Sc₃RhGaAl₂SnGe (Ima2); r²SCAN+rVV10 (remark: doubtful: it includes the strain energy of another functional's geometry); total energy with respect to the Pm-ordered phase 1.762 meV atom⁻¹
VMo3B4 (Cmc21), Cmc21 order with 40% unlike pairs; r²SCAN+SOC (remark: doubtful: it includes the strain energy of another functional's geometry); total energy with respect to the Pm-ordered phase 3.411 meV atom⁻¹
RhNiSi₃Ge (Cm); optPBE-vdW (remark: doubtful: it includes the strain energy of another functional's geometry); total energy with respect to the Pm-ordered phase 8.839 meV atom⁻¹
PdPtNi2Si4 (P1), P1 order with 33% unlike pairs; BEEF-vdW (remark: doubtful: it includes the strain energy of another functional's geometry); total energy with respect to the Pm-ordered phase -1.675 meV atom⁻¹